First-principles data

With harmonic transition-state theory on rev-vdW-DF2, we obtain for the decomposition of the BO adsorbate to B and O adatoms on mixed Al/Rh-terminated RhAl(110) (remark: this method missed its lab check on barriers) a log10 of the forward rate coefficient in s⁻¹ at 200 °C of -7.5, a log10 of the forward rate coefficient in s⁻¹ at 300 °C of -4.2, a log10 of the forward rate coefficient in s⁻¹ at 400 °C of -1.9 and a log10 of the reverse rate coefficient in s⁻¹ per surface site at 300 °C, for unit coverages of the reacting species of 5.8.
Calculations on an O atom (bonded to 2 Ga and 2 Zn; 2.41 Å from the defect) at interstitial H (charge -1; as H on metal; nearest metals Ga at 1.6 Å, Zn at 2.0 Å, Zn at 2.4 Å, Ga at 3.1 Å and Zn at 3.1 Å) in amorphous InGaZnO₄ generated with a cooling rate of 3 K/ps with HSE06 on r2SCAN geometries (remark: such values missed their lab check; a learned potential made the glass; usually not the lowest form at this charge) yield a ¹⁷O C_Q of 5.15 MHz.
With CCSD(T)//ωB97X-D3(BJ), we obtain for the gas-phase dissociative ionization e⁻ + SiO2 → SiO + O⁺ + 2 e⁻ (remark: not checked against measurements) a thermodynamic threshold energy at 0 K of 17.85 eV.
With rev-vdW-DF2, we obtain for an adatom of H on free-standing monolayer 1T-PtSe2 (remark: not checked against measurements) a binding energy of the free neutral atom to the sheet (positive if bound) of 1.50 eV.
With r2SCAN+rVV10, we obtain for MoO₂Cl₂ on (2×1) Si₀.₅Ge₀.₅(100) with the dimer dangling bonds saturated by hydrogen, one H per dimer atom (non-dissociative adsorption, θ = 0.82 nm⁻²) (remark: not checked against measurements; one random arrangement of the alloy; at best metastable, as a reacted form is lower in r2SCAN+rVV10) an energy of adsorption, negative when adsorption is favorable of -0.47 eV.
Calculations on cerium-doped ZrO₂, antipolar orthorhombic phase (Pbca), dopant concentration 12.5% of cation sites (σ = 0, single SQS configuration, Zr₂₈Ce₄O₆₄) with LDA (remark: not checked against measurements) yield an energy relative to the polar o-phase (Pca2_1) of -3.4 meV per formula unit.
With r2SCAN+rVV10, we obtain for the etch step HCl(g) → Cl (on 3 Pt) + H (on 1 Pt) (HCl breaking its H-Cl bond) on pristine Pt(111) surface (1.07 nm² surface cell) (remark: not checked against measurements; its electronic state is in doubt) a ΔE_ads before reaction (negative if bound) of -0.35 eV and a reaction energy with the separated reactants as the zero of energy of -1.29 eV.
Calculations on a N(CH₃)₂ adsorbate layer on Si-terminated PtSi(011), indexed with b < a < c (surface cell area 1.58 nm²) with optB88-vdW//rev-vdW-DF2 (remark: not checked against measurements) yield a mean energy of formation per adspecies at a surface density of 5.1 nm⁻², relative to CH₄(g), NH₃(g) and H₂(g) of 0.50 eV.